When BiMoF6 (R-3) is calculated with r2SCAN+U and HSE06, the static dielectric constant is 8.0.
When LaCrWO6 (P-31c) is calculated with r2SCAN+U and HSE06, the static dielectric constant is 27.7.
When MgCdO2 (Pmmn) is calculated with DFT (r2SCAN), the static dielectric constant is 19.1.
We ran r2SCAN and r2SCAN+rVV10 on PdGeSe3 (C2/m) and found that its static dielectric constant is 10.1.
When Lu(OH)2Cl (P21/m) is calculated with r2SCAN and r2SCAN+rVV10, the static dielectric constant is 9.2.
We ran DFT (r2SCAN) on SrBr2·H2O (Pnma) and found that its static dielectric constant is 9.5.
When AuGaCr4S8 (F-43m) is calculated with r2SCAN and PBEsol+U, the static dielectric constant is 14.1.
We ran r2SCAN and r2SCAN+rVV10 on PdGeO4 (C2/m) and found that its static dielectric constant is 10.6.